First-principles data

Within r²SCAN+U shifted to the HSE06 gap, Sr3MnFeO7 in I4mm is found to have a calculated absorption threshold measured from the band-gap energy of 0.05 eV, a direct-transition absorption onset at α = 10 × 10⁴ cm⁻¹ of 0.90 eV, a direct optical absorption coefficient α at λ = 589 nm of 15 per μm and an ideal solar cell efficiency for a 0.5 μm thick absorber with direct absorption only of 25.0 %.
Within r2SCAN, Na2Ag3Cd in R-3m is found to have an enthalpy of formation of -0.1 eV atom⁻¹.
CeSiI in P-3m1 was studied in r²SCAN+rVV10, where its calculated electronic band gap Eg with SOC included equals 0.00 eV.
Within r2SCAN, the zirconium copper silicide Zr3Cu4Si4 in Immm is found to have a L* (CIELAB colour) of 77, a color coordinate a* of -1, a color parameter b* of -2 and a CIE 1976 a,b chroma of 2.
the potassium lead bismuth oxide K2PbBi2O6 in C2/m was studied in r2SCAN, where its E above hull equals 84 meV per atom, its crystal binding energy relative to isolated atoms equals 3.67 eV atom⁻¹, its D_calc equals 6.41 g cm⁻³ and its ΔEf with SOC equals -1.188 eV atom⁻¹.
Within r2SCAN, the strontium ruthenium rhodium germanide SrRuRhGe2 in I-4m2 is found to have a C11 of 193 GPa, a C12 of 73.1 GPa, a C13 of 52.6 GPa, a C33 of 107 GPa, a C44 of 59.6 GPa and a C66 of 86.0 GPa.
Within r2SCAN, TiTa2W2Mo4 in C2/m is found to have a C44 of 76.9 GPa, a C55 of 131 GPa, a C66 of 94.7 GPa, a C15 of -5.0 GPa, a C25 of 3.8 GPa and a C35 of -9.5 GPa.
Within r2SCAN, Mg3Sn(CO3)4 in R32 is found to have an in-plane electron effective mass m*ab of 2.7 m0 and an electron effective mass along the c axis of 5.1 m0.